Simulation summary

Task: estimate the r²SCAN+rVV10 result for S substituting for As in KZnAs (space group P-6m2) (1 in 12) (remark: doubtful).
Answer: substitution energy -0.3 eV

Q: What does vdW-DF-C09 give for Ni substituting for Pd in Y3PdAg2 (space group P4/mmm) (1 in 4) (remark: doubtful: it includes the strain energy of another functional's geometry)?
A: The substitution energy is 1.1 eV.

Task: estimate the MACE-MPA-0+D3(BJ) (machine-learned potential) result for Sr substituting for La in La2YLuO6 (space group P21/c) (1 in 8).
Answer: substitution energy 2.2 eV

Task: estimate the DFT (PBEsol) result for As substituting for Te (site 2 of 2) in Cu2CdSnSTe3 (space group Cm) (1 in 12).
Answer: substitution energy 0.6 eV

Q: What does DFT (PBEsol) give for Pt substituting for Ru (site 1 of 2) in Ru3Rh2CoAl6 (space group C2/m) (1 in 6)?
A: The substitution energy is -1.1 eV.

Task: estimate the BEEF-vdW result for Ni on the Si site in SiTe (space group R-3m, #166) (1/14 substitution).
Answer: substitution energy 0.1 eV

Q: What does DFT (PBEsol) give for Ni on the Co site (next to 6 Co) in Co7CuTa3Ti (space group P3m1, #156) (1/21 substitution)?
A: The substitution energy is 0.1 eV.

Q: What does r2SCAN meta-GGA give for Pd on the Cu site in AuCu2InSn4 (space group P-3m1, #164) (1/8 substitution)?
A: The substitution energy is -1.1 eV.

Task: estimate the PET-MAD-S 1.6 (machine-learned potential) result for Ge on the Ga site (site 2 of 2) in AlAs4Ga2In (space group Pm, #6) (1/8 substitution).
Answer: substitution energy 1.0 eV

Task: estimate the r²SCAN+D3(BJ) result for Cd on the In site in ordered In0.5Ga0.5Se (space group Pmma, #51) (1/8 substitution).
Answer: substitution energy 0.9 eV

Task: estimate the SevenNet-l3i5 (machine-learned potential) result for Bi on the Si site in high-pressure clinoenstatite (MgO3Si) (space group C2/c, #15) (1/8 substitution).
Answer: substitution energy 7.2 eV

Q: What does r²SCAN+SOC give for Ta on the Mg site in AlB2-type B2Mg (space group P6/mmm, #191) (1/18 substitution)?
A: The substitution energy is -1.9 eV.

Q: What does DFT (PBEsol) give for Sb on the Zn site (site 5 of 5) in Mg3S5Te3Zn5 (space group P3m1, #156) (1/15 substitution)?
A: The substitution energy is 2.3 eV.

Task: estimate the PET-OMat-S (machine-learned potential) result for Bi on the Se site (site 3 of 4) in Hf3Se4Te4Ti (space group P3m1, #156) (1/12 substitution) (remark: doubtful: it includes the strain energy of another functional's geometry).
Answer: substitution energy 2.7 eV

Task: estimate the r2SCAN meta-GGA result for Ag on the Mg site in In6MgZr (space group P4/mmm, #123) (1/4 substitution).
Answer: substitution energy 0.6 eV

Q: What does r2SCAN meta-GGA give for P on the Cd site in rhombohedral CdO3Sn (1/8 substitution)?
A: The substitution energy is 2.2 eV.

Q: What does r²SCAN+SOC give for Sn substituting for Ga (site 2 of 2) in In3Ga2P4As (space group Cm) (1 in 6) (remark: doubtful: it includes the strain energy of another functional's geometry)?
A: The substitution energy is 1.5 eV.

Q: What does MACE-MPA-0 (machine-learned potential) give for Te on the Se site in S7SeVW3 (space group P3m1, #156) (1/4 substitution) (remark: doubtful: it includes the strain energy of another functional's geometry)?
A: The substitution energy is 0.8 eV.

Q: What does MS-PBEl give for Ir on the vanadium site in palmierite-type Ba3O8V2 (1/8 substitution) (remark: doubtful: it includes the strain energy of another functional's geometry)?
A: The substitution energy is 8.9 eV.

Task: estimate the DFT (PBEsol) result for Cu on the Ag site in AgInMg2Se4 (space group Cm, #8) (1/4 substitution).
Answer: substitution energy -0.1 eV

Task: estimate the r2SCAN meta-GGA result for Ga on the Si site (site 2 of 2) in BaSi2 (space group R-3m, #166) (1/16 substitution).
Answer: substitution energy -0.2 eV

Task: estimate the DFT (PBEsol) result for Pb substituting for Sn in SrLa2Sn2 (space group P4/mbm) (1 in 12).
Answer: substitution energy 0.3 eV

Q: What does optB86b-vdW give for Cr on the Ti site in NiAs-type SeTi (1/18 substitution) (remark: doubtful: it includes the strain energy of another functional's geometry)?
A: The substitution energy is 3.0 eV.

Q: What does PET-OMat-S (machine-learned potential) give for Zn substituting for Au in Ba2Au (space group I41/amd) (1 in 8)?
A: The substitution energy is 1.4 eV.

Q: What does r²SCAN-L give for Au on the Cu site in CuGeSr (space group P4/nmm, #129) (1/8 substitution) (remark: doubtful: it includes the strain energy of another functional's geometry)?
A: The substitution energy is -0.2 eV.

Task: estimate the DFT (PBEsol) result for Ni substituting for Ir in Hf2MnIr (space group P4/mmm) (1 in 8).
Answer: substitution energy 0.9 eV

Task: estimate the r²SCAN+SOC result for B on the N site (next to 4 Al) in Al2MoN4W (space group P3m1, #156) (1/16 substitution).
Answer: substitution energy 7.5 eV

Q: What does PET-OMat-S (machine-learned potential) give for Cl substituting for I in AuI (space group Cmme) (1 in 16) (remark: doubtful: it includes the strain energy of another functional's geometry)?
A: The substitution energy is -0.4 eV.

Q: What does DFT (PBEsol) give for In on the Zn site in Ba2Bi2Zn (space group C2/c, #15) (1/6 substitution)?
A: The substitution energy is 0.4 eV.

Task: estimate the DFT (PBEsol) result for Ru substituting for V (site 1 of 3) in V5S8 (space group C2/m) (1 in 10).
Answer: substitution energy 1.1 eV

Q: What does HSE06 hybrid DFT give for Ta on the Sc site in delafossite CuO2Sc (space group R-3m, #166) (1/7 substitution) (remark: doubtful: it includes the strain energy of another functional's geometry)?
A: The substitution energy is 5.2 eV.

Q: What does DFT (PBEsol) give for Nb on the Mo site (next to 4 Mo, 2 Ta and 2 W) in ordered TaW1.5Mo1.5 (space group Pmm2, #25) (1/12 substitution)?
A: The substitution energy is -0.1 eV.